First-principles data

At the spin-polarised G₀W₀@HSE06 level, CoFe₄MgO₈ (space group R3m) shows an energy of the lowest unoccupied d state relative to the CBM (G0W0 on HSE06) of 0.00 eV. At the r2SCAN+rVV10 level, CoPSe (cobalt phosphoselenide) (space group Pca2₁) shows a formation energy per atom of -0.49 eV per atom. At the r2SCAN+rVV10 level, MgNa₂S₄Sn (space group I4̄) shows a formation energy per atom of -1.16 eV per atom. According to DFT (r2SCAN), Cl₄CuSb (space group I4₁/a) has a formation energy per atom of -0.79 eV per atom. According to r2SCAN+U, Cl₄O₂VW (space group C2/c) (remark: the magnetic order is undecided) has a magnetic moment of 0.00 Bohr magnetons per atom. According to DFT (r2SCAN), Na₆O₁₀Ru₃ (space group P1) has a magnetic moment of 0.00 Bohr magnetons per atom. According to DFT (r2SCAN), double perovskite InO₆ReSr₂ has a maximum spin polarization of the current over all directions of 0.0 %, a largest altermagnetic band splitting of 0.00 eV, a mean altermagnetic spin-splitting energy ⟨ΔE⟩ of 0.000 eV and an energy of the lowest non-altermagnetic order relative to the lowest altermagnetic order of -17.3 meV per magnetic atom. According to r2SCAN+rVV10, BHgO₂ (space group P2₁/c) has a compression modulus of 34 GPa. At the DFT (r2SCAN) level, FeNNa₂S (space group I2₁2₁2₁) shows a formation energy per atom of -0.57 eV per atom. At the DFT (r2SCAN) level, La₂S₂Se₉Y₄ (space group Pm) (NSP calculation) shows a modulus of elasticity in shear of 36 GPa and an elastic modulus of 92 GPa. At the DFT (r2SCAN) level, LiAgF6 (space group R-3) shows a mean atomic volume of 11.9 Å³/atom. According to r2SCAN+U, BaCrF₄ (space group R3̄) has a calculated minimum direct energy gap of 2.78 eV.